Computed values

crystal & symmetry & theory & result \\
\hline
Ag$_{3}$F$_{2}$ & C2/m, #12 & HSE06 & energy above competing phases 23 meV/atom \\
NaCoS$_{2}$ & P$\bar{3}$m1, #164 & r²SCAN & energy above competing phases -36 meV/atom \\
CaCuO$_{2}$Br & Cmcm, #63 & r2SCANh & energy above competing phases -17 meV/atom \\
rhombohedral Al$_{2}$CeLaO$_{6}$ & R32 & r²SCAN & energy above competing phases 0 meV/atom \\
FeV$_{2}$Se$_{4}$ & I4$_{1}$md, #109 & r2SCAN+rVV10 & energy above competing phases 57 meV/atom \\
Mn9Be5Si13 & I4mm & r²SCAN & energy above competing phases 3 meV/atom; cohesive energy 4.30 eV/atom; states at Fermi level 0.24 per eV per atom \\
TlCu$_{3}$Se$_{2}$ & P$\bar{3}$m1, #164 & r²SCAN & energy above competing phases 64 meV/atom \\
MnPdF$_{6}$ & Fm$\bar{3}$m, #225 & r2SCAN+U & energy above competing phases 36 meV/atom \\
Fe$_{2}$O$_{3}$ & C2, #5 & r2SCAN+U & energy above competing phases 46 meV/atom \\
IrBrF$_{5}$ & P$\bar{1}$, #2 & r²SCAN & energy above competing phases 31 meV/atom \\
Ca$_{4}$FeO$_{5}$ & R$\bar{3}$m, #166 & r2SCAN+U & energy above competing phases 27 meV/atom \\
Mn$_{2}$TiRuO$_{6}$ & R3, #146 & r2SCAN+U & energy above competing phases 47 meV/atom \\
Si$_{4}$BiAs$_{5}$ & P$\bar{3}$m1, #164 & r2SCAN+rVV10 & energy above competing phases 59 meV/atom \\
NaV2HSe2 & P4/mmm & r2SCAN+rVV10 & energy above competing phases 25 meV/atom \\
RbFe$_{2}$Br$_{7}$ & C2, #5 & r2SCAN+rVV10 & energy above competing phases 1 meV/atom \\
Ca(BH$_{4}$)$_{2}$ & C2, #5 & r²SCAN & energy above competing phases 24 meV/atom \\
Ba$_{3}$La$_{2}$Al$_{2}$O$_{7}$(O$_{2}$)$_{2}$ & I4/mmm, #139 & r²SCAN & energy above competing phases 47 meV/atom \\
Rh8B & Cmcm & r²SCAN & energy above competing phases 35 meV/atom; states at Fermi level 1.28 per eV per atom \\
PbTa(BF$_{4}$)F$_{6}$ & P1, #1 & r2SCAN+rVV10 & energy above competing phases 40 meV/atom \\
V$_{2}$(PO$_{4}$)N & Fdd2, #43 & r2SCAN+rVV10 & energy above competing phases 119 meV/atom \\
Mn$_{2}$Ge & P$\bar{6}$2m, #189 & r²SCAN & energy above competing phases 4 meV/atom; states at Fermi level 0.44 per eV per atom \\
LiBe$_{6}$H$_{13}$ & P2$_{1}$/c, #14 & r²SCAN & energy above competing phases 8 meV/atom \\
LiNbN$_{2}$ & P2$_{1}$/m, #11 & r2SCAN+rVV10 & energy above competing phases 28 meV/atom \\
Pa$_{2}$OsAs & R$\bar{3}$m, #166 & r²SCAN & energy above competing phases 97 meV/atom; states at Fermi level 1.28 per eV per atom \\
Li$_{2}$BaSnS$_{4}$ & I$\bar{4}$2m, #121 & r²SCAN & energy above competing phases -38 meV/atom \\
ReMnSi & Pnma, #62 & r²SCAN & energy above competing phases 37 meV/atom; states at Fermi level 0.13 per eV per atom \\
RhNbO4 & Imma & r²SCAN & energy above competing phases 19 meV/atom \\
Cu2VO3(PO4) & Cm & r²SCAN & energy above competing phases 7 meV/atom \\
La2TeI4 & C2/m & r2SCAN+rVV10 & energy above competing phases 27 meV/atom \\
GaV$_{2}$O$_{4}$ & I4$_{1}$/amd, #141 & r2SCAN+U & energy above competing phases -58 meV/atom; states at Fermi level 0.13 per eV per atom \\
Rb$_{3}$SbSe$_{2}$F$_{4}$ & C2, #5 & r2SCAN+rVV10 & energy above competing phases 44 meV/atom \\
Eu$_{2}$AlSiO$_{6}$ & Fm$\bar{3}$m, #225 & r²SCAN & energy above competing phases 10 meV/atom; states at Fermi level 0.87 per eV per atom \\